- melt-quenched amorphous InGaZnO₄ (quench rate 3 K/ps), Ga atom (neighbours O at 1.82, 1.85 and 1.85 Å; H at 1.66 Å; nearest metal Zn at 3.02 Å; 1.66 Å from the defect) at an O vacancy holding two H (charge +2; as one H on metal and a hydroxyl; the missing O was bonded to 1 In, 1 Ga and 1 Zn; nearest metals In at 2.0 Å, Ga at 2.0 Å, Zn at 2.5 Å, Zn at 2.9 Å and Ga at 2.9 Å): r2SCAN ΔSCF (remark: not checked against measurements; a learned potential made the glass; without the cell's charged background, about 0.2 eV higher per unit of positive charge) Ga 2p core-level binding energy shift relative to the Ga average in the defect-free film 0.36 eV